A surface Ge atom (bonded to 3 Ge, and to C of the adsorbate; 0.4 Å below the adsorbate-free surface's top heavy atom) beside intact adsorbed dicobalt hexacarbonyl tert-butylacetylene on bare Ge(100), with buckled dimers (p(2×2)) (coverage 0.78 per nm²) was studied in PBEsol ΔSCF on r2SCAN+rVV10 geometries (remark: its lab check passed, but had no case like this; partly dissociated, with a bond stretched by over 18%; a 3p hole stands in for the 3d one), where its core-level Ge 3d5/2 binding energy (from the vacuum level of the adsorbate-free surface, calibrated to one measured line) equals 33.69 eV and its core-level Ge 3d5/2 binding-energy shift (relative to the substrate's own line) equals -0.13 eV.

A surface Ge atom (bonded to 3 Si, and to Ga of the adsorbate; 0.3 Å below the adsorbate-free surface's top heavy atom) beside reacted GaEt3 (split into C4H10Ga (on Ge) and C2H5 (on Si)) on pristine Si0.5Ge0.5(100) with buckled dimers in a p(2×2) arrangement (0.82 nm⁻² coverage) was studied in HSE06 ΔSCF on r2SCAN+rVV10 geometries (remark: its lab check passed, but had no case like this; one random arrangement of the alloy; a 3p hole stands in for the 3d one; other products may be lower), where its core-level Ge 3d5/2 binding energy (from the vacuum level of the adsorbate-free surface, calibrated to one measured line) equals 33.85 eV and its core-level Ge 3d5/2 binding-energy shift (relative to the substrate's own line) equals -0.09 eV.